{"formula": "Fe3Pb", "sg": "Fm-3m, no. 225", "xc": "DFT-PBE", "volumetric mass density [g/cm^3]": 10.72, "mean nearest-neighbor separation [Å]": 2.661, "a-axis lattice constant [Å]": 6.145, "⟨d⟩ from the Pb site to its 8 NNs [Å]": 2.661}